We ran PET-OMAD-S (machine-learned potential) on Ag2Ga2STe3 (P1) and found that its V/N is 27.4 A^3/atom. When Heusler ZrRh<sub>2</sub>Sn is calculated with r2SCAN, the V/N is 17.1 A^3/atom. When triclinic C<sub>12</sub>H<sub>10</sub>Cl<sub>2</sub>CdN<sub>2</sub>O<sub>4</sub> (P-1, #2) is calculated with rVV10, the V/N is 11.0 A^3/atom. We ran r2SCAN on tetragonal Cs<sub>2</sub>InF<sub>5</sub> (P4/mmm, #123) and found that its V/N is 23.5 A^3/atom.